Simulation summary

Crystal, System, Functional, Remark, Lower bound on the orders of magnitude by which uptake is faster on Mo(110) than on SiO2 at 250 °C, Upper limit of log10 of the uptake rate on Mo(110) over that on SiO2 at 250 °C
bare Mo(110) versus amorphous SiO2 with 4.1 OH per nm², "initial uptake of MoCl5 after the inhibitor butylphosphonic acid (100 Pa; a full layer wherever it stays), precursor at 10 Pa", transition-state theory on r²SCAN+rVV10 (no better than guessing on published processes), "this method missed its lab check on sticking probabilities; first steps on ideal surfaces, not a film's selectivity; one patch of a glass that a learned potential made; the limits are for a further step that takes 1 s or no time; the slab has a lower form; this approach missed its lab check on selectivity; uptake on SiO2 is rough", -33.0, 4.6